Computed values

| crystal | method | remark | reaction threshold energy from thermochemistry at 0 K [eV] |
|---|---|---|---|
| O atom elimination from ScOBr upon gas-phase electron capture to leave the ScBr⁻ anion | B2GP-PLYP-D3(BJ)//ωB97X-D3(BJ) | not checked against measurements | 6.04 |
| electron-impact fragmentation of CCl₂BrI gas into the cation CCl₂Br⁺ and the atomic anion I⁻ | r2SCAN-D4//ωB97X-D3(BJ) | not checked against measurements | 6.37 |